Calculations on tetragonal SmGa$_{2}$Al$_{2}$ (I4/mmm) with the free ion's multiplets yield a free f ion's effective moment at 300 K of 1.6 μB.
Calculations on monoclinic Cs$_{6}$Ni$_{2}$O$_{7}$ (C2/m) with r2SCAN yield a largest atomic moment of 1.87 μB, a magnetisation of 0.00 T and a lead of parallel spins over the best other order of -184 meV per magnetic atom.
With PBE, we obtain for orthorhombic Gd$_{4}$N$_{2}$S$_{3}$ (Pnnm) a density of 6.59 g/cm³, an energy above competing phases of 25 meV/atom and a cohesive energy of 5.73 eV/atom.
Calculations on orthorhombic KAuTe (Cmcm) with r2SCAN yield a density of 5.66 g/cm³, an energy above competing phases of 19 meV/atom and a cohesive energy of 2.93 eV/atom.